Computed values

When interstitial O near the interface of SiO2 on Si(110) (0.9 Å into the amorphous SiO2 from interface 2, bonded to 2 Si at charge 0) is calculated with TASK (remark: one site in one model; shallow levels aren't counted; the defect moves or rebonds away from this site), the equilibrium charge state for any Fermi level position in the Si gap is 0.00 e.